{"formula": "2,2,6,6-tetramethyl-3,5-heptanedione (enol) adsorbed on TiN(111), with a full layer of O in the places of the next N", "case": "coverage 0.68 per nm², intact", "xc": "vdW-DF2", "remark": "not checked against measurements; an idealized termination; a bond of the surface opens", "adsorbate binding energy Eb (more negative = stronger binding) [eV]": -1.84}
{"formula": "wurtzite-structure Al0.67Sc0.33N with 2.08% of its cation sites occupied by Y", "case": "zero stress, one Al31Sc16YN48 special quasirandom structure (SQS)", "xc": "r2SCAN+rVV10", "effective coordination number of N": 3.8, "average bond length of N [angstrom]": 1.952}